DFT results

[r²SCAN+rVV10] one molecule of CO2 on a suspended monolayer h-BN membrane lacking one nitrogen atom and the three atoms bonded to it (all 6 pore-rim atoms replaced by oxygen), physically adsorbed: closest C(molecule)···B(sheet) contact = 3.31 angstrom, closest C(molecule)···O(sheet) contact = 3.15 angstrom, longest C-O bond length in the molecule = 1.171 Å, displacement of the most displaced sheet atom = 0.08 angstrom, total magnetic moment = 0.00 Bohr magnetons